DFT results

a-InGaZnO (In:Ga:Zn = 2:1:1), H atom (neighbours In at 1.75 Å (which has 5 O), In at 2.08 Å (5 O); nearest O at 2.25 and 2.56 Å) at interstitial H (charge -1; as H on metal; nearest metals In at 1.8 Å, In at 2.1 Å, In at 2.8 Å, Ga at 3.1 Å and In at 3.2 Å) | HSE06 on r²SCAN geometries (remark: such values missed their lab check, which had only other elements; a learned potential made the glass; usually not the lowest form at this charge) | quadrupole coupling C_Q of ²H 0.065 MHz | field-gradient asymmetry η 0.24
amorphous In-Ga oxide (In:Ga = 3:1), H atom (of a hydroxyl; nearest O at 0.992 and 1.87 Å; its O has Ga at 2.08 Å (which has 6 O), In at 2.14 Å (5 O), Ga at 2.16 Å (5 O)) at interstitial H (charge +1; as a hydroxyl; nearest metals In at 2.6 Å, Ga at 2.6 Å, Ga at 2.7 Å, In at 2.9 Å and In at 2.9 Å) | r2SCAN (remark: such values missed their lab check, which had only other elements; a learned potential made the glass) | quadrupole coupling C_Q of ²H 0.215 MHz | field-gradient asymmetry η 0.02
amorphous In-Ga oxide (In:Ga = 1:5), H atom (neighbours Ga at 1.52 Å (which has 3 O); nearest O at 2.38 and 2.65 Å; H at 2.13 Å) at an O vacancy holding two H (charge 0; as two H on metals; the missing O was bonded to 3 Ga; nearest metals Ga at 1.9 Å, Ga at 1.9 Å, Ga at 2.1 Å, Ga at 3.1 Å and Ga at 3.6 Å) | LAK on r²SCAN geometries (remark: such values missed their lab check, which had only other elements; a learned potential made the glass) | quadrupole coupling C_Q of ²H 0.092 MHz | field-gradient asymmetry η 0.10
In-Zn-O in the amorphous phase (In:Zn at. ratio 1:1), H atom (neighbours In at 1.80 Å (which has 5 O); nearest O at 2.74 and 2.76 Å) at interstitial H (charge -1; as H on metal; nearest metals In at 1.8 Å, In at 2.7 Å, Zn at 2.9 Å, In at 2.9 Å and Zn at 3.5 Å) | LAK on r²SCAN geometries (remark: such values missed their lab check, which had only other elements; a learned potential made the glass; the structure isn't a minimum in HSE06; usually not the lowest form at this charge) | quadrupole coupling C_Q of ²H 0.051 MHz | field-gradient asymmetry η 0.02
amorphous In-Zn oxide (In:Zn = 1:2), H atom (of a hydroxyl; nearest O at 0.962 and 2.61 Å; its O has Zn at 1.93 Å (which has 4 O), Zn at 2.00 Å (5 O)) at interstitial H (charge -1; as a hydroxyl; nearest metals Zn at 2.4 Å, Zn at 2.5 Å, In at 2.9 Å, Zn at 3.0 Å and In at 3.1 Å) | LAK on r²SCAN geometries (remark: such values missed their lab check, which had only other elements; a learned potential made the glass; it may ionize in a larger cell; metals trap two of the electrons, and in HSE06 such forms are almost never as stable as charge +1; includes a lasting rearrangement of the glass) | quadrupole coupling C_Q of ²H 0.320 MHz | field-gradient asymmetry η 0.02
amorphous In-Ga-Zn oxide (In:Ga:Zn = 3:1:1), H atom (neighbours Zn at 1.68 Å (which has 3 O), Zn at 1.82 Å (3 O), In at 2.25 Å (5 O); nearest O at 2.55 and 2.75 Å) at an O vacancy holding one H (charge +1; as H on metal; the missing O was bonded to 2 In and 2 Zn; nearest metals Zn at 1.9 Å, Zn at 1.9 Å, In at 2.1 Å, In at 2.5 Å and Zn at 3.7 Å) | HSE06 on r²SCAN geometries (remark: such values missed their lab check, which had only other elements; a learned potential made the glass) | quadrupole coupling C_Q of ²H 0.051 MHz | field-gradient asymmetry η 0.70
amorphous In-Zn oxide (In:Zn = 1:5), H atom (neighbours Zn at 1.56 Å (which has 3 O), Zn at 1.93 Å (4 O), Zn at 2.07 Å (3 O); nearest O at 2.34 and 2.68 Å) at an O vacancy holding one H (charge -1; as H on metal; the missing O was bonded to 1 In and 3 Zn; nearest metals Zn at 1.6 Å, Zn at 1.9 Å, In at 2.1 Å, Zn at 2.5 Å and Zn at 3.1 Å) | HSE06 on r²SCAN geometries (remark: such values missed their lab check, which had only other elements; a learned potential made the glass; it may ionize in a larger cell; metals trap two of the electrons, and in HSE06 such forms are almost never as stable as charge +1) | quadrupole coupling C_Q of ²H 0.066 MHz | field-gradient asymmetry η 0.40
amorphous In-Ga-Zn oxide (In:Ga:Zn = 3:2:1), H atom (of a hydroxyl; nearest O at 1.028 and 1.46 Å; its O has Ga at 1.87 Å (which has 4 O), In at 2.18 Å (6 O)) at interstitial H (charge +1; as a hydroxyl; nearest metals Ga at 2.3 Å, Zn at 2.5 Å, Ga at 2.7 Å, In at 2.7 Å and Ga at 3.0 Å) | HSE06 on r²SCAN geometries (remark: such values missed their lab check, which had only other elements; a learned potential made the glass) | quadrupole coupling C_Q of ²H 0.136 MHz | field-gradient asymmetry η 0.15
Ga₂O₃ in the amorphous phase, H atom (neighbours Ga at 1.64 Å (which has 4 O), Ga at 2.13 Å (4 O); nearest O at 2.48 and 2.55 Å) at an O vacancy holding one H (charge -1; as H on metal; the missing O was bonded to 3 Ga; nearest metals Ga at 2.0 Å, Ga at 2.0 Å, Ga at 2.6 Å, Ga at 2.7 Å and Ga at 3.0 Å) | LAK on r²SCAN geometries (remark: such values missed their lab check, which had only other elements; a learned potential made the glass; metals trap two of the electrons) | quadrupole coupling C_Q of ²H 0.068 MHz | field-gradient asymmetry η 0.05
amorphous Ga-Zn oxide (Ga:Zn = 2:1), H atom (of a hydroxyl; nearest O at 0.977 and 2.31 Å; its O has Ga at 1.89 Å (which has 4 O), Zn at 2.15 Å (4 O), Zn at 2.15 Å (5 O)) at interstitial H (charge +1; as a hydroxyl; nearest metals Ga at 2.3 Å, Zn at 2.6 Å, Zn at 2.6 Å, Ga at 3.1 Å and Zn at 3.1 Å) | r2SCAN (remark: such values missed their lab check, which had only other elements; a learned potential made the glass) | quadrupole coupling C_Q of ²H 0.264 MHz | field-gradient asymmetry η 0.08
amorphous In-Ga-Zn oxide (In:Ga:Zn = 1:1:2), H atom (neighbours Zn at 1.64 Å (which has 3 O), Ga at 2.02 Å (4 O); nearest O at 2.39 and 2.65 Å) at an O vacancy with one H 3.1 Å away (charge -1; as H on metal; the missing O was bonded to 1 In, 1 Ga and 2 Zn; the metals nearest to the vacant site are In at 1.7 Å, In at 2.1 Å, Zn at 2.2 Å, Ga at 2.7 Å and Zn at 3.2 Å) | LAK on r²SCAN geometries (remark: such values missed their lab check, which had only other elements; a learned potential made the glass; metals trap two of the electrons, and in HSE06 such forms are almost never as stable as charge +1; includes a lasting rearrangement of the glass) | quadrupole coupling C_Q of ²H 0.059 MHz | field-gradient asymmetry η 0.23
amorphous Ga-Zn oxide (Ga:Zn = 1:5), H atom (neighbours Ga at 1.62 Å (which has 3 O), Zn at 1.90 Å (3 O); nearest O at 2.74 and 2.78 Å) at an O vacancy holding two H (charge +2; as one H on metal and a hydroxyl; the missing O was bonded to 2 Ga and 1 Zn; nearest metals Ga at 1.7 Å, Zn at 2.0 Å, Ga at 2.9 Å, Zn at 3.0 Å and Ga at 3.3 Å) | LAK on r²SCAN geometries (remark: such values missed their lab check, which had only other elements; a learned potential made the glass) | quadrupole coupling C_Q of ²H 0.065 MHz | field-gradient asymmetry η 0.30
a-InGaZnO₄ model prepared by cooling at 3 K/ps, H atom (neighbours In at 1.76 Å (which has 5 O), Zn at 2.22 Å (5 O); nearest O at 2.57 and 2.79 Å) at an O vacancy holding two H (charge 0; as two H on metals; the missing O was bonded to 2 In and 2 Zn; nearest metals In at 2.0 Å, Zn at 2.0 Å, Zn at 2.2 Å, In at 2.7 Å and Ga at 3.3 Å) | HSE06 on r²SCAN geometries (remark: such values missed their lab check, which had only other elements; a learned potential made the glass) | quadrupole coupling C_Q of ²H 0.059 MHz | field-gradient asymmetry η 0.15
amorphous Ga-Zn oxide (Ga:Zn = 1:1), H atom (of a hydroxyl; nearest O at 0.977 and 1.74 Å; its O has Zn at 1.92 Å (which has 3 O), Zn at 1.96 Å (4 O), Zn at 2.38 Å (6 O)) at interstitial H (charge -1; as a hydroxyl; nearest metals Zn at 2.4 Å, Zn at 2.5 Å, Ga at 2.6 Å, Ga at 2.7 Å and Zn at 2.7 Å) | r2SCAN (remark: such values missed their lab check, which had only other elements; a learned potential made the glass; metals trap two of the electrons; includes a lasting rearrangement of the glass) | quadrupole coupling C_Q of ²H 0.248 MHz | field-gradient asymmetry η 0.04
a-InGaZnO (In:Ga:Zn = 2:1:3), H atom (neighbours Zn at 1.66 Å (which has 3 O), Zn at 1.72 Å (3 O); nearest O at 2.77 and 2.97 Å) at an O vacancy holding one H (charge +1; as H on metal; the missing O was bonded to 1 Ga and 3 Zn; nearest metals Zn at 1.8 Å, Zn at 2.0 Å, Zn at 2.3 Å, Ga at 2.9 Å and Zn at 3.4 Å) | r2SCAN (remark: such values missed their lab check, which had only other elements; a learned potential made the glass) | quadrupole coupling C_Q of ²H 0.047 MHz | field-gradient asymmetry η 0.84
a-InGaZnO (In:Ga:Zn = 1:4:1), H atom (of a hydroxyl; nearest O at 0.984 and 1.92 Å; its O has Ga at 1.95 Å (which has 4 O), Zn at 2.23 Å (5 O), In at 2.42 Å (5 O)) at an O vacancy holding two H (charge +2; as one H on metal and a hydroxyl; the missing O was bonded to 1 In, 1 Ga and 1 Zn; nearest metals Ga at 2.0 Å, In at 2.2 Å, Zn at 2.2 Å, Ga at 3.2 Å and Ga at 3.8 Å) | LAK on r²SCAN geometries (remark: such values missed their lab check, which had only other elements; a learned potential made the glass) | quadrupole coupling C_Q of ²H 0.235 MHz | field-gradient asymmetry η 0.04
a-InGaZnO (In:Ga:Zn = 10:1:1), H atom (neighbours In at 1.76 Å (which has 5 O); nearest O at 2.68 and 2.83 Å) at interstitial H (charge -1; as H on metal; nearest metals In at 1.8 Å, Zn at 2.7 Å, In at 2.9 Å, In at 3.3 Å and Ga at 3.3 Å) | LAK on r²SCAN geometries (remark: such values missed their lab check, which had only other elements; a learned potential made the glass; the structure isn't a minimum in HSE06; usually not the lowest form at this charge) | quadrupole coupling C_Q of ²H 0.056 MHz | field-gradient asymmetry η 0.06
In-Ga-O in the amorphous phase (In:Ga at. ratio 2:1), H atom (neighbours Ga at 1.57 Å (which has 3 O), In at 2.28 Å (5 O); nearest O at 2.60 and 2.72 Å) at an O vacancy holding one H (charge -1; as H on metal; the missing O was bonded to 2 In and 2 Ga; nearest metals In at 1.9 Å, Ga at 1.9 Å, Ga at 2.1 Å, In at 2.6 Å and Ga at 3.5 Å) | HSE06 on r²SCAN geometries (remark: such values missed their lab check, which had only other elements; a learned potential made the glass; metals trap two of the electrons, and in HSE06 such forms are almost never as stable as charge +1) | quadrupole coupling C_Q of ²H 0.080 MHz | field-gradient asymmetry η 0.12
amorphous In-Ga-Zn oxide (In:Ga:Zn = 1:2:1), H atom (neighbours Ga at 1.63 Å (which has 4 O), Ga at 1.77 Å (4 O); nearest O at 2.44 and 2.53 Å) at interstitial H (charge -1; as H on metal; nearest metals Ga at 1.6 Å, Ga at 1.8 Å, Ga at 2.8 Å, In at 3.0 Å and Ga at 3.2 Å) | r2SCAN (remark: such values missed their lab check, which had only other elements; a learned potential made the glass; usually not the lowest form at this charge) | quadrupole coupling C_Q of ²H 0.102 MHz | field-gradient asymmetry η 0.04
amorphous In-Ga oxide (In:Ga = 1:2), H atom (neighbours Ga at 1.54 Å (which has 3 O); nearest O at 2.56 and 2.58 Å) at interstitial H (charge -1; as H on metal; nearest metals Ga at 1.5 Å, Ga at 2.5 Å, Ga at 3.0 Å, Ga at 3.1 Å and Ga at 3.3 Å) | HSE06 on r²SCAN geometries (remark: such values missed their lab check, which had only other elements; a learned potential made the glass; usually not the lowest form at this charge) | quadrupole coupling C_Q of ²H 0.083 MHz | field-gradient asymmetry η 0.04
a-InGaZnO (In:Ga:Zn = 1:3:6), H atom (neighbours Ga at 1.70 Å (which has 3 O), Zn at 1.72 Å (3 O); nearest O at 2.73 and 2.73 Å) at an O vacancy holding one H (charge +1; as H on metal; the missing O was bonded to 1 Ga and 2 Zn; nearest metals Zn at 1.8 Å, Ga at 1.8 Å, Ga at 2.8 Å, Zn at 2.9 Å and Zn at 3.4 Å) | r2SCAN (remark: such values missed their lab check, which had only other elements; a learned potential made the glass) | quadrupole coupling C_Q of ²H 0.082 MHz | field-gradient asymmetry η 0.08
a-InGaZnO (In:Ga:Zn = 4:2:3), H atom (neighbours Zn at 1.58 Å (which has 3 O), Ga at 1.76 Å (4 O); nearest O at 2.35 and 2.44 Å) at an O vacancy with one H 3.7 Å away (charge -1; as H on metal; the missing O was bonded to 1 In, 1 Ga and 2 Zn; the metals nearest to the vacant site are Zn at 1.6 Å, In at 2.0 Å, In at 2.2 Å, Zn at 2.3 Å and Ga at 3.0 Å) | HSE06 on r²SCAN geometries (remark: such values missed their lab check, which had only other elements; a learned potential made the glass; it may ionize in a larger cell; metals trap two of the electrons, and in HSE06 such forms are almost never as stable as charge +1) | quadrupole coupling C_Q of ²H 0.091 MHz | field-gradient asymmetry η 0.21
Ga-Zn-O in the amorphous phase (Ga:Zn at. ratio 1:2), H atom (neighbours Zn at 1.66 Å (which has 3 O), Zn at 1.71 Å (3 O); nearest O at 2.68 and 2.96 Å) at an O vacancy holding one H (charge +1; as H on metal; the missing O was bonded to 4 Zn; nearest metals Zn at 1.7 Å, Zn at 1.9 Å, Zn at 2.1 Å, Zn at 2.4 Å and Zn at 3.4 Å) | LAK on r²SCAN geometries (remark: such values missed their lab check, which had only other elements; a learned potential made the glass) | quadrupole coupling C_Q of ²H 0.053 MHz | field-gradient asymmetry η 0.70
amorphous In-Ga-Zn oxide (In:Ga:Zn = 3:1:2), H atom (neighbours Zn at 1.64 Å (which has 3 O), Zn at 1.90 Å (4 O); nearest O at 2.78 and 2.83 Å; H at 1.88 Å) at two interstitial H from a split H2 (charge 0; as one H on metal and a hydroxyl; the metals nearest to either H are Zn at 1.6 Å, Zn at 1.9 Å, Ga at 2.3 Å, Zn at 2.5 Å and In at 2.7 Å) | r2SCAN (remark: such values missed their lab check, which had only other elements; a learned potential made the glass; includes a lasting rearrangement of the glass) | quadrupole coupling C_Q of ²H 0.050 MHz | field-gradient asymmetry η 0.48